DFT results

## AlGa₃P₃Sb [R3m]
DFT-PBEsol results
energy of formation: -0.31 eV per atom

## RbZnI3 [Cmc21]
WC results
remark: doubtful: it includes the strain energy of another functional's geometry
energy of formation: -1.11 eV per atom

## intermetallic CoCuPt₈ [Cmmm]
DFT-HSE06 results
remark: doubtful
energy of formation: -0.18 eV per atom

## Ga₃P₂As [Pmn2₁]
DFT-PBEsol results
energy of formation: -0.37 eV per atom

## yttrium titanium nitride YTi₂N₃ [P3̄m1]
MACE-MPA-0 (machine-learned potential) results
energy of formation: -1.68 eV per atom

## intermetallic Mn₅Rh [P6̄2m]
RPA@r2SCAN results
energy of formation: -0.04 eV per atom

## intermetallic Li₂CuBi [Cmcm]
PET-MAD-S 1.6 (machine-learned potential) results
energy of formation: -0.30 eV per atom

## Sn₅SSe₂Te₂ [R3̄m]
DFT-r2SCAN results
energy of formation: -0.34 eV per atom

## CdMg₃TeS₃ [R3m]
DFT (LDA) results
energy of formation: -1.14 eV per atom

## Ag5Pd [R32]
DFT-r2SCAN results
energy of formation: -0.04 eV per atom

## yttrium scandium aluminum nitride YSc₅AlN₇ [R3m]
DFT-PBEsol results
energy of formation: -1.87 eV per atom

## AgAlSe2 [P42/m]
DFT-r2SCAN results
energy of formation: -0.67 eV per atom

## niobium aluminum carbide NbAlC [P4/nmm]
RPA@r2SCAN results
energy of formation: -0.29 eV per atom

## intermetallic CuMg₃Zn₂ [Amm2]
DFT-r2SCAN results
energy of formation: -0.06 eV per atom

## lutetium tantalum oxide LuTaO₄ [Cmc2₁]
r2SCAN+rVV10 results
remark: doubtful: it includes the strain energy of another functional's geometry
energy of formation: -3.46 eV per atom

## NbCaSbO₆ [Cm]
r2SCAN+D3(BJ)-ATM results
remark: doubtful: it includes the strain energy of another functional's geometry
energy of formation: -2.53 eV per atom